At the r2SCAN level, lithium borocarbide (LiBC) [Cmce] shows a shear modulus of 58 GPa and a Young's modulus of 151 GPa. At the r2SCAN level, Pt6Rh2Mo [P-31m] shows a formation energy of -0.16 eV/atom. According to r2SCAN, Co2ZnN2 [P-3m1] has a bulk modulus of 214 GPa. At the r2SCAN level, BiInRh [Fmmm] shows a density of 11.03 g/cm³, a cohesive energy of 3.57 eV/atom and a states at Fermi level of 0.566 per eV per atom. At the r2SCAN+rVV10 level, the (001) facet of In3Cd6Li3Te4Se8 [P-4] shows a surface energy of 0.55 J/m2. At the r2SCAN level, a neutral S vacancy in YCu2ScS4 [P21/m] (S-rich) shows a formation energy of 3.31 eV. According to r2SCAN+rVV10, Sr12Tl11NaBr24Cl12 [Cm] (non-spin-polarized) has a density of 4.77 g/cm³ and a cohesive energy of 3.68 eV/atom. At the r2SCAN level, α-silver gallium oxide [R-3m] shows a shear modulus of 48 GPa and a Young's modulus of 132 GPa. According to r2SCAN, Ca3Ga2Te2O12 [I-42d] has a magnetic moment of 0.00 μB/atom. According to r2SCAN, Ru2Y [P6_3/mmc] has a formation energy of -0.31 eV/atom. According to r2SCAN, Zn2Fe [P4/mmm] has a shear modulus of 42 GPa and a Young's modulus of 110 GPa. At the HSE06 level, Lu2Se3 [Ia-3] shows a theoretical least direct gap of 2.75 eV and a theoretical band gap with spin-orbit coupling of 2.62 eV. According to r2SCAN, Ni3Sn-type lanthanum trialuminide has a magnetic moment of 0.00 μB/atom. At the PBEsol level, Ga2Os6Hf5 [I4/mmm] shows a shear modulus of 128 GPa and a Young's modulus of 326 GPa. According to r2SCAN+rVV10, Zn4P2BrCl [I-42m] has a formation energy of -0.60 eV/atom. According to r2SCAN, W4Hg3S8 [R3m] (remark: with spin-orbit coupling) has an energy above competing phases of 45 meV/atom. According to r2SCAN+rVV10, Rb2Mg2BrCl5 [P4/mmm] has a volume of 25.4 Å³/atom. According to r2SCAN, at 300 K with vibrations, BeGaAlGeN4 [I-4] has a volume at 300 K with vibrations by r2SCAN of 10.14 Å³ per atom. According to r2SCAN, the (20-1) facet of GaMo3Si5 [C2] has a surface energy of 2.04 J/m2. According to HSE06, SnAlCaN3 [Pmc2_1] has a magnetic moment of 0.00 μB/atom. According to HSE06, AgAlSn2S4 [P21/c] has a theoretical least direct gap of 2.58 eV and a theoretical band gap with spin-orbit coupling of 2.41 eV. At the r2SCAN level, antifluorite Rh2As shows a shear modulus of 80 GPa and a Young's modulus of 213 GPa. At the HSEsol level, SrSiP2 [I-42d] shows a theoretical least direct gap of 1.75 eV, a density of 3.31 g/cm³ and an energy above competing phases of 16 meV/atom. According to r2SCAN+rVV10, ReO2(AsO4) [P-1] has a magnetic moment of 0.00 μB/atom.